r2SCAN on HSE06 geometries run on bixbyite In2O3, In-site vacancy complexed with a N atom occupying an O lattice site, charge +1, spin 1/2, on the In site with 6 O at a mean 2.19 Å, about C1 symmetry, nucleus: O with 1 N at 1.36 Å and 2 In at 2.30 to 2.33 Å, 1.36 Å from the atom with the most spin, mean of 2 alike (remark: this charge is never the stable one) finished: quadrupole coupling eQVzz/h of ¹⁷O = -10.9 MHz, net spin on the atom (in its Voronoi cell) = 0.119 electrons
PBEsol (partly with r2SCAN force constants) + T-matrix run on 4H-SiC, Au atom occupying a C lattice site, 4H, hexagonal C site, charge state +1 (remark: not checked against measurements; the defect's scattering is probably a little low; a charged defect's resonance can depend on the cell's size; from a small supercell, whose images affect the defect strongly) finished: lowest resonant phonon-scattering frequency (sharp or broad, from the scattering phase shifts) = 1.5 THz